crystal & symmetry & system & method & remark & result \\
\hline
BaY$_4$Ge$_3$Si$_2$O$_{17}$ & #2 & - & HSE06 & - & E$_f$ -2.9 eV per atom \\
RbWSbO$_6$ & #91 & - & r2SCAN & - & density 5.98 g/cm^3; signed distance to the hull of all other phases (positive above) 7 meV/atom; crystal binding energy relative to isolated atoms 5.22 eV per atom \\
Si$_2$O$_3$ & #190 & - & r2SCAN & without LO-TO splitting & highest phonon wavenumber at q = 0 (without LO–TO splitting) 1155 1/cm \\
Ag$_2$MgTe$_2$ & #137 & - & HSE06 with spin-orbit coupling where it matters, at 300 K & - & density of states effective mass of holes calculated with the HSE06 hybrid functional 0.35 m_0; m*$_{DOS}$,e (HSE06) 0.13 m_0 \\
LiMgB$_2$ & #160 & spin-orbit: if heavy & linear response in r2SCAN & - & λ 0.62 \\
ScW$_2$C$_3$ & #71 & - & r2SCAN & - & net spin moment 0.0 Bohr magnetons per atom \\
Mg3Zr4N7 & Cmmm & - & r2SCAN+rVV10 & - & calculated E$_{gap}$ 0.0 eV \\
Co$_2$Fe$_4$TeSe$_5$ & #25 & - & Meep, on r2SCAN with the gap of HSE06 & - & WGP extinction ratio at 193 nm 43.0 dB; 193 nm transmittance as a wire-grid polarizer 29 % \\